Computed values

[TASK] BeHg3SeTe3 (space group Amm2): hole mass (harmonic mean over directions) = 0.139 m_e
[PBEsol] monoclinic Hg2MgS3 (space group Cc, #9) (remark: doubtful: it relaxed to a cell whose proportions differ from the given one's by over 8%): hole mass (harmonic mean over directions) = 0.248 m_e, shear modulus (Hill average) = 16.30 GPa, Young's modulus (Hill average) = 44.78 GPa, highest zone-centre vibration of the computed cell = 344.5 cm⁻¹, energy relative to the Imm2 order = 0.272 meV/atom, Poisson's ratio (Hill average) = 0.373
[HLE16] triclinic Zn2Be2HgSTe4 (space group P1, #1): hole mass (harmonic mean over directions) = 0.466 m_e
[r2SCAN+rVV10] SnO (space group Pmn21), -0.5% biaxial strain in the (100) plane: hole mass (harmonic mean over directions) = 0.744 m_e, energy relative to the unstrained cell = 0.293 meV/atom, mean in-plane stress, positive in tension = -0.205 GPa
[r²SCAN] monoclinic Zn6Mg2SeSTe6 (space group Cm, #8): hole mass (harmonic mean over directions) = 0.286 m_e
[PBEsol] orthorhombic SnK2As2 (space group Ibam, #72): hole mass (harmonic mean over directions) = 1.238 m_e, shear modulus (Hill average) = 7.04 GPa, Young's modulus (Hill average) = 18.95 GPa, Poisson's ratio (Hill average) = 0.345, longitudinal speed of sound in a polycrystal = 2.937 km/s
[mBJ] monoclinic In4SiO8 (space group C2/m, #12) (remark: doubtful): hole mass (harmonic mean over directions) = 6.668 m_e
[PBEsol] orthorhombic Ca3SrS4 (space group Cmmm, #65): hole mass (harmonic mean over directions) = 0.477 m_e
[HSE06+D3(BJ)] monoclinic CH7N7O4 (space group Pc, #7) (remark: doubtful): hole mass (harmonic mean over directions) = 4.480 m_e
[PBEsol+D3(BJ)] triclinic C5H9NO3S (space group P1, #1): hole mass (harmonic mean over directions) = 2.328 m_e
[r²SCAN] cubic Pb2HfSrO6 (space group F-43m, #216) (remark: doubtful): hole mass (harmonic mean over directions) = 1.502 m_e
[rev-vdW-DF2] orthorhombic RuC4O4 (space group Ibam, #72): hole mass (harmonic mean over directions) = 2.116 m_e